Q: What does HISS give for defect complex of Al_Zn and H near the interface of amorphous Al2O3 on amorphous InGaZn4O7 (0.1 Å deep in a-InGaZn4O7, measured from interface 1) (remark: one site in one model; a metastable level in HSE06; the passivant doesn't stay bonded at the defect; the same calculation in HSE06 missed its lab check)?
A: The +1/0 CTL referenced to the VBM of amorphous InGaZn4O7 is 1.75 eV.

Task: estimate the TASK result for O_i near the a-HfO2/a-InGaZn4O7 interface (3.3 Å into the amorphous InGaZn4O7 from interface 1, bonded to 1 O + 2 Zn at charge 0, bonded to 1 Hf + 3 Zn at charge -2) (remark: one site in one model; a metastable level in HSE06; the glass itself may hold the carrier; includes a wider rearrangement of the stack; the defect moves or rebonds away from this site; its depth differs with its charge; the same calculation in HSE06 missed its lab check).
Answer: 0/-1 CTL referenced to the VBM of amorphous InGaZn4O7 0.66 eV